Simulation summary

Calculations on orthorhombic Al2 Lu1 O6 Y1 (space group Imm2, No. 44) with AM05 yield an orientationally averaged effective hole mass (harmonic average) of 1.032 m0. Calculations on rhombohedral Ge1 Mg2 O6 Si1 (space group R3, No. 146) with PBEsol yield an orientationally averaged effective hole mass (harmonic average) of 2.215 m0.